DFT results

| crystal | symmetry | system | method | remark | H − H(Pnma) [meV atom⁻¹] |
|---|---|---|---|---|---|
| CoMoGe | P63mc, hexagonal | at 6 GPa | vdW-DF-C09 | doubtful: it includes the strain energy of another functional's geometry | 68.93 |
| CS2 | P42/mnm, tetragonal | at 1.5 GPa | MS-PBEl | doubtful: it includes the strain energy of another functional's geometry | 11.85 |